rev-vdW-DF2 run on low-cristobalite SiO₂(101) (single-silanol coverage: 4.9 nm⁻²), band of the antisymmetric C-H stretch of CH3 bonded to Si (6 modes per cell) at the reacting site before the step O-SiMe3* + AlCl3 → O-AlCl2* + SiMe3Cl (earlier: SiMe3(NMe2) binds at O-H and loses NMe2 as HNMe2), simulation cell of 1.6 nm² (remark: not checked against measurements) finished: IR intensity per cell with the field normal to the surface = 14 km/mol